Crystal; Space group; System; Method; Remark; Density of states within about 0.4 eV of the Fermi level [states/eV per atom]
MoTeO6; Pmn21; -1% biaxial strain in the (010) plane; rev-vdW-DF2; doubtful; 0.166